{"compound": "baddeleyite (ZrO2)", "system": "(Cl_O–H_i) defect complex, charge +1, spin 1/2, on the O site with 3 Zr at a mean 2.09 Å, about C1 symmetry, nucleus: Zr with 7 O at 2.05 to 2.29 Å, 3.17 Å from the atom with the most spin", "method": "DD-PBE0 on HSE06 geometries", "remark": "hardly checked against measurements for such a metal; this charge is never the stable one; much of the isotropic part may be the PAW potential's error; the isotropic part is numerically unsure by about 3 MHz; the orbital term is left out, and may be large; the isotropic part lacks core polarization", "isotropic ⁹¹Zr HFCC [MHz]": 27.2}